Simulation summary

[DFT (r2SCAN)] orthorhombic Co2N (space group Pnnm): first-step sulfur uptake by weight of starting material = 48.6 %
[DFT (r2SCAN)] tetragonal CaFe2As2 (space group I4/mmm): first-step sulfur uptake by weight of starting material = 2.7 %